DFT results

amorphous InGaZnO<sub>4</sub> with a low mass density of 5.24 g cm⁻³, In atom (neighbours O at 2.05, 2.09, 2.10 and 2.16 Å; H at 1.97 Å; nearest metal Ga at 2.94 Å; 1.97 Å from the defect) at an O vacancy holding one H (charge 0; as H on metal; the missing O was bonded to 1 Ga and 2 Zn; nearest metals Ga at 1.7 Å, Zn at 1.8 Å, Zn at 1.8 Å, In at 3.1 Å and Zn at 3.5 Å); LAK on r²SCAN geometries (remark: not checked against measurements; a learned potential made the glass; it may ionize in a larger cell; the isotropic part lacks core polarization; this form is never the stable one in HSE06); isotropic ¹¹⁵In hyperfine coupling 407 MHz; principal ¹¹⁵In hyperfine value (smallest in size) 384 MHz; principal ¹¹⁵In hyperfine value (middle in size) 386 MHz; principal ¹¹⁵In hyperfine value (largest in size) 452 MHz